Computed values

amorphous As2Se3, reaction Se-Se + HF → Se-F + H-Se of one molecule with one Se-Se bond, at one 2.37 Å bond picked as typical, with the attacked Se bonded to 1 Se and 1 As, and the leaving Se to 1 Se and 1 As at an angle of 90° to the bond, with the molecule beside it, before it reacts
functional: r²SCAN+rVV10
remark: a learned potential made the glass
r(Se_attacked···Se_leaving): 2.34 Å
distance of the molecule's fluorine atom from the attacked selenium atom: 3.07 Å
F(molecule)–H(transferred) distance: 0.96 Å
distance between the leaving Se and the transferred H: 3.11 Å